* quartz (silica) (space group P3_221), V_O-V_Si, most stable configuration of each charge state: HSEsol (remark: depends on the cell's size; not checked against measurements) relaxation volume (charge state -2, electron reservoir at the VBM) -89.9 Å^3, relaxation volume of the defect with charge -2, electron chemical potential at the CBM -123.2 Å^3, rate of change of the formation energy with equibiaxial tensile strain in (001), charge -2, Fermi level at the top of the valence band 348 meV/%, minimum ∂E_form/∂ε over orientations, uniaxial tension along [100] with lateral relaxation, charge state -2, Fermi level at Ev -7 meV/%, max. dE_f/dε over orientations (uniaxial stress ∥ [100], tensile ε > 0, q = -2, EF = E_VBM) 380 meV/%
* initially bare GaN(10-10), after adsorbing 6.1 Cl per nm², reaction Cl(g) → Cl(surface), 0.99 nm² cell: RPBE//r²SCAN+rVV10 (remark: not checked against measurements; a rebuilt layer, which a real surface needn't reach) mean energy of reaction for building up this coverage from zero -2.48 eV
* the Σ17 (223) twin boundary in B20 CoSi: r²SCAN + Landauer transport (remark: this method missed its lab check on pure metals' clean boundaries; a lower structure may exist; sensitive to the cell, as the crystal has few channels; may not be converged) spin-up areal resistance 81.7 fΩ m², spin-down areal resistance 118 fΩ m²
* HF attack on a Si(OH)2F-OSi(OH)3 cluster representing SiO2 with Si–O bond rupture in aqueous medium, no extra explicit H2O, [etchant] = 1 M, associative mechanism: ωB97M-V/SMD//B3LYP-D4 (remark: this method missed its lab check) Eel(reactant complex) − Eel(separated reactants) -35.4 kJ mol⁻¹, electronic energy of TS1 (Si–F bond formation and H transfer) relative to the separated reactants 42.8 kJ mol⁻¹, ΔEel(separated reactants → intermediate adduct) -47.5 kJ mol⁻¹, ΔE(TS2, Si–O cleavage + H transfer) vs. separated reactants 55.0 kJ mol⁻¹, Eel(product complex) − Eel(separated reactants) -50.4 kJ mol⁻¹